Relaxed structures from a DFT study of the aqueous cleavage of the Si-Si bond of Si(SiH3)(OH)2-SiH3 (a cluster model of silicon) by water; 2 further explicit waters

They can include metastable forms and fragments. Learned potentials proposed many of the starting structures.

The reactants' complex (14 H, 5 O and 3 Si atoms, singlet), relaxed in B3LYP-D4 in a continuum of water:
22
pbc="F F F"
O 1.498 1.016 -0.894
Si -0.125 0.837 -1.156
O -0.498 -0.614 -1.857
Si -1.292 1.062 0.887
Si -0.716 2.48 -2.729
O 0.846 -2.212 1.994
O 2.533 -0.121 1.304
O -0.654 -2.773 -0.271
H 1.892 0.6 -0.079
H -0.561 -1.42 -1.273
H -0.999 2.382 1.512
H -2.761 0.985 0.657
H -0.928 0.003 1.867
H -2.168 2.405 -3.047
H 0.047 2.306 -3.996
H -0.431 3.842 -2.2
H 0.246 -1.906 2.694
H 1.301 -2.982 2.372
H 1.95 -0.863 1.589
H 2.53 0.501 2.049
H -1.566 -2.924 0.023
H -0.144 -2.604 0.555

The products' complex (14 H, 5 O and 3 Si atoms, singlet), relaxed in B3LYP-D4 in a continuum of water:
22
pbc="F F F"
O -0.009 0.218 -2.84
Si -0.514 -0.323 -1.368
O 0.766 -1.009 -0.605
Si -2.208 -1.883 -1.797
Si 2.69 1.727 0.146
O -1.035 0.92 2.217
O -1.096 0.961 -0.523
O 0.553 -1.348 2.054
H 0.698 0.883 -2.866
H 0.041 -2.137 2.292
H -1.71 -3.018 -2.621
H -2.713 -2.436 -0.51
H -3.356 -1.26 -2.511
H 1.609 1.701 1.158
H 3.491 0.482 0.226
H 3.577 2.888 0.417
H -1.099 0.948 0.465
H -0.571 1.689 2.585
H 2.113 1.871 -1.212
H -0.042 -0.587 2.247
H -1.893 0.897 2.672
H 0.707 -1.184 0.374

An intermediate (14 H, 5 O and 3 Si atoms, singlet), relaxed in B3LYP-D4 in a continuum of water:
22
pbc="F F F"
O -1.565 1.107 -0.8
Si -0.073 0.663 -1.25
O 0.148 0.782 -2.864
Si 1.691 1.749 -0.168
Si -1.806 1.286 2.406
O -1.08 -2.009 1.098
O 0.021 -1.015 -0.89
O 2.001 -2.418 -1.553
H -1.719 1.238 0.217
H -0.513 0.428 -3.481
H 1.521 3.221 -0.265
H 1.694 1.347 1.261
H 2.984 1.361 -0.788
H -3.065 1.5 3.235
H -1.45 -0.093 2.986
H -0.841 2.086 3.269
H -1.956 -2.367 0.875
H -1.251 -1.301 1.758
H -0.472 -1.443 -0.041
H 0.845 -1.591 -1.175
H 2.046 -2.55 -2.515
H 2.838 -1.982 -1.317
